Mg4ZnSe5 (R3m, No. 160) was studied in PET-OMat-S (machine-learned potential), where its lowest zone-center optical phonon frequency (negative if imaginary) equals 31.55 cm⁻¹. Within CHGNet 0.3.0 (machine-learned potential), Tl2CrF6 (P-3m1) is found to have a lowest zone-center optical phonon frequency (negative if imaginary) of 20.89 cm⁻¹. Zr3S (I-4, No. 82) was studied in DFT-PBEsol, where its lowest zone-center optical phonon frequency (negative if imaginary) equals 67.99 cm⁻¹. HfZrGa2 (I41md, No. 109) was studied in DFT-PBEsol, where its lowest zone-center optical phonon frequency (negative if imaginary) equals 62.01 cm⁻¹.